Formula & System & Functional & Remark & IIR per cell (E ⊥ surface) [km/mol] \\
\hline
hydroxylated monoclinic HfO2(-111), with 2.3 terminal OH and 2.3 bridging OH per nm² & band of the antisymmetric C-H stretch of CH3 bonded to S (2 modes per cell) at the reacting site after the step OH* + MeSO3H → O3SMe* + H2O, 1.3 nm² cell & GGA-PBEsol & not checked against measurements; the product may have lower forms & 0.3 \\